* TeO2 (P42/mnm): DFT (PBEsol) formation energy -0.92 eV per atom [experiment: TeO2 (P41212): formation enthalpy -323.6 kJ/mol (298 K)]
* MnBiO3 (R3, no. 146): r2SCAN meta-GGA (remark: not the ground state; doubtful: it includes the strain energy of another functional's geometry) formation energy -1.65 eV per atom
* Al4ScLuO8 (C2/m, no. 12): r2SCAN meta-GGA (remark: doubtful: it includes the strain energy of another functional's geometry) formation energy -3.04 eV per atom
* MoCrN3F3 (Cm, no. 8): rev-vdW-DF2 formation energy -1.04 eV per atom